First-principles data

| Compound | Case | Method | Remark | Bond length d(Cl-Mo) [Å] | Shortest H-bond length H···A (accepted from O) [Å] | Perpendicular height above the outermost heavy atom of the adsorbate-free substrate [Å] |
|---|---|---|---|---|---|---|
| hydroxyl-covered m-HfO2(-111) with terminal OH at 2.3/nm², bridging OH at 2.3/nm² and H2O at 2.3/nm² | Cl atom (bonded to Mo; accepting 2 H bonds from O) of intact adsorbed MoO2Cl2, at a coverage of 0.76/nm² | r2SCAN+rVV10 | a bond of the surface opens | 2.55 | 2.05 | 0.8 |